1T-TiS2 (space group P-3m1), +2% biaxial strain in the (0001) plane; DFT (LDA); energy relative to the unstrained cell 8.010 meV/atom; mean in-plane stress, positive in tension 3.593 GPa
SnSiO4 (space group F-43m, No. 216); DFT-PBE (remark: without LO-TO splitting); top optical phonon 1061 cm-1
NbMnO4 (space group Cmmm, No. 65); MACE-MPA-0 (machine-learned potential) (remark: not the ground state); volume 11.9 Å³/atom
lanthanum scandium oxide (space group I4/mcm, No. 140); DFT-PBE; mean electron mass 0.81 m_e